With r²SCAN, we obtain for BH5Na2 (Pc, No. 7) a cell volume per atom of 12.0 Å³/atom.